* (Zn, Mo) co-doped layered hexagonal GaN with 25% Zn and 8.33% Mo on the cation sites, layers held flat, no applied stress, one SQS realization with cell contents Ga$_{32}$Zn$_{12}$Mo$_{4}$N$_{48}$: r²SCAN (remark: not checked against measurements) a 3.338 Å, c-axis length 4.766 Å
* α-cristobalite SiO2(101) with 4.9 single silanols per nm², band of the symmetric C-H stretch of CH2 bonded to C and O (the lower in wavenumber of 2 such; one mode per cell) at the reacting site after the step O-HfCl3* + glycol → O-HfCl2(OCH2CH2OH)* + HCl (earlier: HfCl4 binds at O-H and loses Cl as HCl), 1.6 nm² cell: rev-vdW-DF2 (remark: not checked against measurements; the product may have lower forms) IR intensity per cell with the field normal to the surface 0.0 km/mol
* amorphous In-Ga-Zn oxide (In:Ga:Zn = 3:1:1), Zn atom (bonded to 4 O; 3.75 Å from the defect) at interstitial H (charge -1; as H on metal; nearest metals In at 1.8 Å, In at 2.0 Å, Ga at 3.2 Å, Zn at 3.3 Å and Ga at 3.5 Å): r²SCAN (remark: such values missed their lab check; a learned potential made the glass; usually not the lowest form at this charge) zinc-67 quadrupolar coupling C_Q 29.3 MHz, EFG asymmetry parameter η 0.74
* fluorinated β-Ga$_{2}$O$_{3}$(010) with 11.6×10¹⁴ F/cm², ligand transfer F* + CH3OH → OCH3* + HF, which hands OCH3 to a top Ga atom (originally bonded to 3 F and 2 O), surface area of 1.37 nm² per cell: r²SCAN+rVV10 (remark: this method missed its lab check on barriers; the surface is metastable, as it has a lower form) energy barrier from the adsorbed state 1.18 eV, TS energy relative to separated reactants -0.67 eV, backward barrier from the adsorbed product state 0.79 eV, overall activation barrier including product desorption (maximum energy increase from any state to a subsequent one) 1.67 eV
* initially clean W(110) with 21.2 O atoms added per nm², recoil ejection of O from the surface, outermost O atom with 1 O-W bond to the surface, 9.18 eV recoil along the outward surface normal, 0.85 nm² cell, 0 K, single trajectory: r²SCAN molecular dynamics ΔE$_{pot}$ at 5.41 fs 2.78 eV, ΔE$_{pot}$ at 12.45 fs 5.57 eV, ΔE$_{pot}$ at 21.87 fs 6.84 eV, ΔE$_{pot}$ at 36.22 fs 7.62 eV, ΔE$_{pot}$ at 57.03 fs 8.07 eV
* aqueous Si(OH)$_{2}$F-OSiH$_{3}$ + HF$_{2}$⁻ reaction (Si–O cleavage, SiO$_{2}$ cluster model), microsolvated with 1 extra H2O, 1 mol·L⁻¹ etchant, associative (via adduct): ωB97M-V/C-PCM//B3LYP-D4 (remark: this method missed its lab check; with so few waters the barrier may be far off) effective activation Gibbs energy at 25 °C (maximum rise above the lowest preceding minimum, reactants included) 35.0 kJ/mol, log10 of the pseudo-first-order Eyring rate constant per bond in s⁻¹ at 25 °C and 1 mol/L etchant 6.7
* GaAs, iron interstitial, net spin moment: 4 μB for charge +2, 3 μB for charge +1, metastable defect configuration for charge +2: DD-r²SCAN (remark: one charge would lose its carrier to a band; such values missed their lab check) FWHM at 0 K of the luminescence from electron capture by a centre of charge +2 0.11 eV
* uncovered (100) face of copper, band of the Mo-Cl stretch of Cl bonded to Mo (one mode per cell) at the reacting site after the step MoO2Cl2 → MoO2Cl* + Cl*, in-plane cell area of 1.0 nm²: rev-vdW-DF2 (remark: the product may have lower forms) average length of the stretching bonds 2.263 Å